Computed values

Formula  Space group  System  Functional  Remark  Result
cubic Y2O3  Ia-3  Ge on Y's site next to N on O's site, charge +3, spin 1/2, on the Y site with 6 O at a mean 2.28 Å, about C1 symmetry, nucleus: O with 1 Ge at 1.94 Å and 3 Y at 2.34 to 2.40 Å, 2.87 Å from the atom with the most spin  PBEsol on HSE06 geometries  -  ¹⁷O Fermi contact term -7.29 MHz; axial component of the ¹⁷O hyperfine tensor, (A∥ − A_iso)/2 -4.30 MHz; C_Q(¹⁷O) -4.37 MHz; Voronoi spin population of the atom 0.027 electrons
cleavage of the Ta–O bond by H₂O₂ (O–O bond retained) in water for the TaO(OH)₂-OTaO(OH)₂ cluster model of Ta₂O₅  -  3 additional explicit water molecules, 1 M etchant, pathway in which the metal first binds the incoming group  ωB97M-V/SMD//B3LYP-D4  this method missed its lab check; includes the metal's uptake of water; the metal may hold too few waters; forms with a further bridge, which can be much lower, were left out  free-energy change at 25 °C on going from the separated reactants to the fourth transition state (in which Ta–O breaks and H is transferred) -50.5 kJ/mol; relative Gibbs energy of the post-reaction complex (25 °C, separated reactants as zero) -69.0 kJ/mol
In₂O₃ in the amorphous phase  -  O atom (bonded to 3 In; 3.58 Å from the defect) at interstitial H (charge -1; as a hydroxyl; nearest metals In at 2.6 Å, In at 2.7 Å, In at 2.7 Å, In at 2.8 Å and In at 2.9 Å)  r2SCAN  not checked against measurements; a learned potential made the glass; it may ionize in a larger cell; metals trap two of the electrons, and in HSE06 such forms are almost never as stable as charge +1; includes a lasting rearrangement of the glass; without the cell's charged background, about 0.2 eV higher per unit of positive charge; with the core hole its sign may differ  initial-state ΔBE(O 1s) vs. the O mean in the defect-free film -0.17 eV; change in the atom's initial-state O 1s binding energy on introducing the defect 0.14 eV
AlN  -  substitutional Sc on the Al site neighboring interstitial N, charge +1, spin 1, about Cs symmetry, nucleus: Al with 4 N at 1.84 to 1.91 Å, 2.6 Å from the atom with the most spin, mean of 2 alike  PBEsol on HSE06 geometries  the isotropic part lacks core polarization  ²⁷Al isotropic hyperfine coupling constant 29.1 MHz; ²⁷Al dipolar hyperfine coupling b (A_∥ = a_iso + 2b) 4.59 MHz